First-principles data

One impact of a neutral 15 eV Ar atom on initially clean buckled-dimer Si(100)-p(2×2) with 13.5 F atoms added per nm² (impact along the surface normal, aimed at 0.1 Å from the centre of the broadest gap between the top-lying atoms, b = 1.44 Å relative to F 0.5 Å below the top and b = 0.89 Å relative to Si 3.5 Å below the top, slab at 0 K, depths from the host's highest atom, sign negative above it) was studied in r²SCAN molecular dynamics (remark: one trajectory, not a mean), where its depth of the projectile (at 289.8 fs) equals -3.24 Å.